crystal & space group & method & remark & result \\
\hline
AlCu2InS2Se2 & C2 & DFT (r2SCAN) & signs depend on the cell's orientation & ionic contribution to the Pockels coefficient r32 -1.13 pm/V; ionic contribution to the Pockels coefficient r43 -0.99 pm/V; ionic contribution to the Pockels coefficient r41 0.10 pm/V; ionic contribution to the Pockels coefficient r63 0.16 pm/V; ionic contribution to the Pockels coefficient r52 0.15 pm/V; ionic contribution to the Pockels coefficient r61 1.26 pm/V \\
Mo2S6W & P-6m2 & r²SCAN and r²SCAN+rVV10 & signs depend on the cell's orientation & ionic contribution to the Pockels coefficient r22 -0.05 pm/V \\
Ca3InNa3P4 & P63mc & DFT (r2SCAN) & signs depend on the cell's orientation & ionic contribution to the Pockels coefficient r13 1.90 pm/V; ionic contribution to the Pockels coefficient r51 1.06 pm/V; ionic contribution to the Pockels coefficient r33 -0.57 pm/V \\
Cu2Se4SiZn & I-42m & DFT (r2SCAN) & signs depend on the cell's orientation & ionic contribution to the Pockels coefficient r63 0.09 pm/V; ionic contribution to the Pockels coefficient r41 0.18 pm/V \\
BaGa12O19 & P63mc & DFT (r2SCAN) & signs depend on the cell's orientation & ionic contribution to the Pockels coefficient r33 1.73 pm/V; ionic contribution to the Pockels coefficient r13 0.36 pm/V; ionic contribution to the Pockels coefficient r51 -0.02 pm/V \\
GaIrMgTi & F-43m & DFT (r2SCAN) & signs depend on the cell's orientation & ionic contribution to the Pockels coefficient r41 -0.48 pm/V \\
ordered Mg0.5Cd0.5Se & Cm & r²SCAN and r²SCAN+rVV10 & signs depend on the cell's orientation & ionic contribution to the Pockels coefficient r13 0.20 pm/V; ionic contribution to the Pockels coefficient r51 0.13 pm/V; ionic contribution to the Pockels coefficient r33 -0.33 pm/V; ionic contribution to the Pockels coefficient r62 -0.13 pm/V; ionic contribution to the Pockels coefficient r21 -0.11 pm/V; ionic contribution to the Pockels coefficient r11 0.14 pm/V \\
Cu2Se2SiTe2Zn & C2 & DFT (r2SCAN) & signs depend on the cell's orientation & ionic contribution to the Pockels coefficient r32 0.33 pm/V; ionic contribution to the Pockels coefficient r43 0.03 pm/V; ionic contribution to the Pockels coefficient r41 0.16 pm/V; ionic contribution to the Pockels coefficient r52 -0.08 pm/V; ionic contribution to the Pockels coefficient r63 -0.03 pm/V; ionic contribution to the Pockels coefficient r22 0.59 pm/V \\